First-principles data

With GGA-PBE, we obtain for Ru₂RhAl₃ (space group P-3m1) an energy relative to the composition-weighted average of RuAl and RhAl in their Pm-3m forms of -27.50 meV/atom.